substrate-free film with 6 layers of cations cut parallel to (001) from a theta-phase Al$_2$O$_3$ crystal (C2/m), indexed on a 11.8 × 2.9 × 5.6 Å cell, bare
functional: r²SCAN on r²SCAN+rVV10 geometries
remark: not checked against measurements
surface energy per unit area (mean of both faces): 2.1 J m-2
energy above bulk α (corundum, R$\bar{3}$c): 424.2 meV per cation

unsupported 6-cation-layer Hf$_{0.5}$Zr$_{0.5}$O$_2$ (001) slab cleaved from the tetragonal P42/nmc phase, indexed on a 3.6 × 3.6 × 5.2 Å cell, Hf and Zr in alternate planes, at +1.5% biaxial strain, bare
functional: r²SCAN+rVV10
remark: not checked against measurements; it may have no barrier to the lower form; only metastable
surface energy per unit area (mean of both faces, relative to the equally strained crystal): 1.7 J m-2
ΔE vs. unstrained bulk m-phase (P21/c): 578.3 meV per cation
energy relative to the most stable structure found for this film: 52 meV per cation
absolute electrostatic potential energy difference between the vacuum regions on either side of the slab: 0.00 eV

freestanding ZrO$_2$ membrane with (211) faces and 5 cation layers, derived from the antipolar orthorhombic Pbca polymorph, indexed on a 10.1 × 5.3 × 5.1 Å cell, with 3 HF taken up on each face per 91 Å² cell
functional: LDA on r²SCAN+rVV10 geometries
remark: not checked against measurements
surface energy per unit area (mean of both faces, relative to the crystal and free HF at 0 K): 0.3 J m-2
relative energy ΔE taking the bulk m-phase (P21/c) and isolated HF at 0 K as zero: 98.3 meV per cation
bulk energy of the parent phase with respect to monoclinic P21/c bulk: 26.4 meV per cation
energy of adsorption on the initially bare film, per HF (negative when energetically favoured): -2.239 eV

freestanding (0001)-oriented film of wurtzite ZnO (P63mc, 10 cation layers thick), 2×2 cell, with 2 × (F⁻ added on the positive face and H⁺ added on the negative face) per 36 Å² cell
functional: LDA on r²SCAN+rVV10 geometries
remark: not checked against measurements
surface energy per unit area (mean of both faces, relative to the crystal and free HF at 0 K): 0.4 J m-2
E − E(bulk P63mc wurtzite + free HF) at 0 K: 42.6 meV per cation
reaction energy relative to the bare film per pair of charges added to the surfaces, with uptake of HF (negative if favorable): -3.356 eV

a free-standing (100) film of 6 cation layers cut from rutile (P42/mnm) TiO2, 2×2 cell, with 5 HF taken up on each face per 54 Å² cell
functional: PBEsol on r²SCAN+rVV10 geometries
remark: not checked against measurements
surface energy per unit area (mean of both faces, relative to the crystal and free HF at 0 K): -0.9 J m-2
energy of adsorption on the initially bare film, per HF (negative when energetically favoured): -1.183 eV

substrate-free cubic CeO$_2$ film (Fm-3m fluorite phase, (111) orientation, 5 cation layers), at -2% biaxial strain, bare
functional: LDA on r²SCAN+rVV10 geometries
remark: not checked against measurements
surface energy per unit area (mean of both faces, relative to the equally strained crystal): 0.9 J m-2
energy relative to the bulk cubic (fluorite, Fm-3m) phase without strain: 279.1 meV per cation
energy of the equally strained crystal that it was cut from relative to the bulk cubic (fluorite, Fm-3m) phase without strain: -2.0 meV per cation
absolute electrostatic potential energy difference between the vacuum regions on either side of the slab: 0.00 eV